DFT results

Formula & Symmetry & Case & Method & Remark & Surface energy [J/m2] \\
\hline
hexagonal WSi2 & P6422 & (0001) surface, 6.6 Å film & rev-vdW-DF2 & doubtful: it includes the strain energy of another functional's geometry & 2.3 \\
PbFCl-type zirconium oxysulfide(100) slab & - & d$_{slab}$ = 9.0 Å & SevenNet-0+D3(BJ) (machine-learned potential) & - & 1.4 \\
GST124 (GeSb$_{2}$Te$_{4}$) & #166 & (10-11) surface, d$_{slab}$ = 11.0 Å & PET-MAD-S 1.6 (machine-learned potential) & - & 0.2 \\
magnesium telluride MgTe$_{3}$ & #113 & (100) surface, d$_{slab}$ = 7.8 Å & GGA-PBEsol & doubtful: the cells may differ in a second way, such as a distortion that only some of them made, so their differences needn't come from the stated change & 0.0 \\
titanium monosilicide (TiSi) & #65 & (010) surface, d$_{slab}$ = 6.2 Å & GGA-PBEsol & - & 1.4 \\
Li2CrO3 & C2/c & (001) surface, 7.0 Å film & GGA-PBE & - & 1.2 \\
Mo-Os compound MoOs & #187 & (11-20) surface, d$_{slab}$ = 6.9 Å & PET-OMAD-S (machine-learned potential) & - & 3.1 \\
yttrium scandium indium nitride YScInN$_{3}$ & #44 & (010) surface, d$_{slab}$ = 7.0 Å & GGA-PBEsol & - & 1.1 \\